{"formula": "short-circuited metal-ferroelectric-metal capacitor of P4mm BaTiO3(001) with SrO-terminated SrRuO3(001) as the metal", "case": "13 cation planes thick, ending in TiO2, cubic perovskite SrRuO3 strained to fit the film, abrupt single-domain model, planes counted from the interface that the polarization points away from", "xc": "r2SCAN+rVV10", "remark": "not checked against measurements", "LDOS at EF (cation plane 7) [per eV per cation]": 4.1e-05, "LDOS at EF (cation plane 8) [per eV per cation]": 1.9e-06, "LDOS at EF (cation plane 9) [per eV per cation]": 0.00026, "LDOS at EF (cation plane 10) [per eV per cation]": 3.1e-05, "LDOS at EF (cation plane 11) [per eV per cation]": 0.0037, "LDOS at EF (cation plane 12) [per eV per cation]": 0.0012}
{"formula": "a shorted capacitor of wurtzite AlN (0001) between Zr-ended ZrB2(0001) electrodes", "case": "8 cation planes thick, AlB2-type ZrB2 strained to fit the film, abrupt single-domain model, planes counted from the interface that the polarization points away from", "xc": "r2SCAN+rVV10", "remark": "not checked against measurements", "LDOS at EF (cation plane 7) [per eV per cation]": 0.0020, "LDOS at EF (cation plane 8) [per eV per cation]": 0.0062}
{"formula": "short-circuited Pt(111)/wurtzite Al0.67Sc0.33N(0001)/Pt(111) capacitor", "case": "8 cation planes thick, ordered alloy with zigzag chains of the rarer cation, at -2% biaxial strain, fcc Pt strained to fit the film, abrupt single-domain model, planes counted from the interface that the polarization points away from", "xc": "r2SCAN+rVV10", "remark": "not checked against measurements", "LDOS at EF (cation plane 7) [per eV per cation]": 0.0064, "LDOS at EF (cation plane 8) [per eV per cation]": 0.017}
{"formula": "short-circuited NbN(111)/HfO2(001)/NbN(111) capacitor with a polar Pca2_1 film and Nb-terminated electrodes", "case": "8 cation planes thick, rock-salt NbN strained to fit the film, abrupt single-domain model, polarization counted from cubic fluorite, planes counted from the interface that the polarization points away from", "xc": "r2SCAN+rVV10", "remark": "not checked against measurements", "LDOS at EF (cation plane 7) [per eV per cation]": 0.0072, "LDOS at EF (cation plane 8) [per eV per cation]": 0.16}
{"formula": "short-circuited TiN(111)/Hf0.5Zr0.5O2(001)/TiN(111) capacitor with a polar Pca2_1 film and Ti-terminated electrodes", "case": "8 cation planes thick, ordered alloy, at -2% biaxial strain, rock-salt TiN strained to fit the film, abrupt single-domain model, polarization counted from cubic fluorite, planes counted from the interface that the polarization points away from", "xc": "r2SCAN+rVV10", "remark": "not checked against measurements", "LDOS at EF (cation plane 7) [per eV per cation]": 0.066, "LDOS at EF (cation plane 8) [per eV per cation]": 0.28}
{"formula": "MFM capacitor at V = 0 (film: Pca21 Hf0.5Zr0.5O2 (001), both electrodes: W (110))", "case": "8 cation planes thick, ordered alloy, bcc W strained to fit the film, abrupt single-domain model, polarization counted from cubic fluorite, with Ti in place of all the outermost cations at its top interface, polarized away from the top interface, planes counted from the interface that the polarization points away from", "xc": "r2SCAN+rVV10", "remark": "not checked against measurements", "LDOS at EF (cation plane 7) [per eV per cation]": 0.0077, "LDOS at EF (cation plane 8) [per eV per cation]": 0.21}
{"formula": "MFM capacitor at V = 0 (film: Pca21 Hf0.5Zr0.5O2 (001), both electrodes: Nb (110))", "case": "8 cation planes thick, ordered alloy, bcc Nb strained to fit the film, abrupt single-domain model, polarization counted from cubic fluorite, planes counted from the interface that the polarization points away from", "xc": "r2SCAN+rVV10", "remark": "not checked against measurements", "LDOS at EF (cation plane 7) [per eV per cation]": 0.018, "LDOS at EF (cation plane 8) [per eV per cation]": 0.24}
{"formula": "shorted thin-film capacitor of wurtzite-structured Al0.75Sc0.25N(0001) with N-terminated TaN(111) as top and bottom electrodes", "case": "8 cation planes thick, ordered alloy with zigzag chains of the rarer cation, rock-salt TaN strained to fit the film, abrupt single-domain model, planes counted from the interface that the polarization points away from", "xc": "r2SCAN+rVV10", "remark": "not checked against measurements; an electrode reconstructed", "LDOS at EF (cation plane 7) [per eV per cation]": 0.00065, "LDOS at EF (cation plane 8) [per eV per cation]": 0.0047}
{"formula": "MFM capacitor at V = 0 (film: Pca21 Hf0.5Zr0.5O2 (001), both electrodes: Mo (110))", "case": "8 cation planes thick, ordered alloy, bcc Mo strained to fit the film, abrupt single-domain model, polarization counted from cubic fluorite, polarized from bottom to top, with one O vacancy between cation planes 6 and 7 from the bottom, on a site that is fourfold in the bulk, one per 79 Å², neutral cell, planes counted from the interface that the polarization points away from", "xc": "r2SCAN+rVV10", "remark": "not checked against measurements", "LDOS at EF (cation plane 7) [per eV per cation]": 0.0078, "LDOS at EF (cation plane 8) [per eV per cation]": 0.16}
{"formula": "shorted thin-film capacitor of wurtzite-structured Al0.67Sc0.33N(0001) with Ti-terminated TiN(111) as top and bottom electrodes", "case": "16 cation planes thick, ordered alloy with zigzag chains of the rarer cation, rock-salt TiN strained to fit the film, abrupt single-domain model, planes counted from the interface that the polarization points away from", "xc": "r2SCAN+rVV10", "remark": "not checked against measurements; the electrode is strained by up to 5.6%", "LDOS at EF (cation plane 7) [per eV per cation]": 4e-07, "LDOS at EF (cation plane 8) [per eV per cation]": 7.7e-08, "LDOS at EF (cation plane 9) [per eV per cation]": 1.4e-07, "LDOS at EF (cation plane 10) [per eV per cation]": 6.9e-07, "LDOS at EF (cation plane 11) [per eV per cation]": 5e-06, "LDOS at EF (cation plane 12) [per eV per cation]": 2.7e-05}
{"formula": "Pca2_1 Hf0.5Zr0.5O2(001) ferroelectric capacitor with RhAl(110) top and bottom electrodes in short circuit", "case": "8 cation planes thick, ordered alloy, CsCl-type RhAl strained to fit the film, abrupt single-domain model, polarization counted from cubic fluorite, planes counted from the interface that the polarization points away from", "xc": "r2SCAN+rVV10", "remark": "not checked against measurements", "LDOS at EF (cation plane 7) [per eV per cation]": 0.0042, "LDOS at EF (cation plane 8) [per eV per cation]": 0.080}
{"formula": "shorted capacitor of wurtzite Al0.67Sc0.33N (0001) on Pt(111) and under Al(111)", "case": "8 cation planes thick, ordered alloy with zigzag chains of the rarer cation, fcc Pt and fcc Al strained to fit the film, abrupt single-domain model, polarized away from the top interface, planes counted from the interface that the polarization points away from", "xc": "r2SCAN+rVV10", "remark": "not checked against measurements; an electrode reconstructed", "LDOS at EF (cation plane 7) [per eV per cation]": 0.0093, "LDOS at EF (cation plane 8) [per eV per cation]": 0.019}
{"formula": "MFM capacitor at V = 0 (film: Pca21 HfO2 (001), both electrodes: Ta (110))", "case": "8 cation planes thick, bcc Ta strained to fit the film, abrupt single-domain model, polarization counted from cubic fluorite, planes counted from the interface that the polarization points away from", "xc": "r2SCAN+rVV10", "remark": "not checked against measurements", "LDOS at EF (cation plane 7) [per eV per cation]": 0.012, "LDOS at EF (cation plane 8) [per eV per cation]": 0.22}
{"formula": "short-circuited Ag/BaTiO3/Ag heterostructure (tetragonal P4mm film, all layers (001)-oriented)", "case": "16 cation planes thick, ending in TiO2 below and BaO above, fcc Ag strained to fit the film, abrupt single-domain model, polarized toward the top interface, planes counted from the interface that the polarization points away from", "xc": "r2SCAN+rVV10", "remark": "not checked against measurements", "LDOS at EF (cation plane 7) [per eV per cation]": 0.047, "LDOS at EF (cation plane 8) [per eV per cation]": 0.00062, "LDOS at EF (cation plane 9) [per eV per cation]": 0.049, "LDOS at EF (cation plane 10) [per eV per cation]": 0.00069, "LDOS at EF (cation plane 11) [per eV per cation]": 0.059, "LDOS at EF (cation plane 12) [per eV per cation]": 0.00081}
{"formula": "a shorted capacitor of wurtzite Al0.75Sc0.25N (0001) between B-ended ZrB2(0001) electrodes", "case": "8 cation planes thick, ordered alloy with zigzag chains of the rarer cation, AlB2-type ZrB2 strained to fit the film, abrupt single-domain model, planes counted from the interface that the polarization points away from", "xc": "r2SCAN+rVV10", "remark": "not checked against measurements", "LDOS at EF (cation plane 7) [per eV per cation]": 0.0024, "LDOS at EF (cation plane 8) [per eV per cation]": 0.018}
{"formula": "a shorted capacitor of polar (Pca21) Hf0.5Zr0.5O2 (001) between RuAl(110) electrodes", "case": "8 cation planes thick, ordered alloy, CsCl-type RuAl strained to fit the film, abrupt single-domain model, polarization counted from cubic fluorite, planes counted from the interface that the polarization points away from", "xc": "r2SCAN+rVV10", "remark": "not checked against measurements", "LDOS at EF (cation plane 7) [per eV per cation]": 0.0046, "LDOS at EF (cation plane 8) [per eV per cation]": 0.092}
{"formula": "MFM capacitor at V = 0 (film: Pca21 ZrO2 (001), both electrodes: Ag (111))", "case": "8 cation planes thick, fcc Ag strained to fit the film, abrupt single-domain model, polarization counted from cubic fluorite, planes counted from the interface that the polarization points away from", "xc": "r2SCAN+rVV10", "remark": "not checked against measurements; the electrode is strained by up to 5.3%", "LDOS at EF (cation plane 7) [per eV per cation]": 0.0057, "LDOS at EF (cation plane 8) [per eV per cation]": 0.090}
{"formula": "short-circuited Cu(111)/wurtzite Al0.67Sc0.33N(0001)/Cu(111) capacitor", "case": "8 cation planes thick, ordered alloy with zigzag chains of the rarer cation, fcc Cu strained to fit the film, abrupt single-domain model, planes counted from the interface that the polarization points away from", "xc": "r2SCAN+rVV10", "remark": "not checked against measurements", "LDOS at EF (cation plane 7) [per eV per cation]": 0.0090, "LDOS at EF (cation plane 8) [per eV per cation]": 0.042}
{"formula": "a shorted capacitor of wurtzite Ga0.67Sc0.33N (0001) between N-ended TiN(111) electrodes", "case": "8 cation planes thick, ordered alloy with zigzag chains of the rarer cation, rock-salt TiN strained to fit the film, abrupt single-domain model, planes counted from the interface that the polarization points away from", "xc": "r2SCAN+rVV10", "remark": "not checked against measurements", "LDOS at EF (cation plane 7) [per eV per cation]": 0.0020, "LDOS at EF (cation plane 8) [per eV per cation]": 0.0083}
{"formula": "a shorted capacitor of tetragonal (P4mm) KNbO3 (001) between Au(001) electrodes", "case": "17 cation planes thick, ending in NbO2, fcc Au strained to fit the film, abrupt single-domain model, planes counted from the interface that the polarization points away from", "xc": "r2SCAN+rVV10", "remark": "not checked against measurements", "LDOS at EF (cation plane 7) [per eV per cation]": 0.18, "LDOS at EF (cation plane 8) [per eV per cation]": 0.0035, "LDOS at EF (cation plane 9) [per eV per cation]": 0.36, "LDOS at EF (cation plane 10) [per eV per cation]": 0.0066, "LDOS at EF (cation plane 11) [per eV per cation]": 0.65, "LDOS at EF (cation plane 12) [per eV per cation]": 0.010}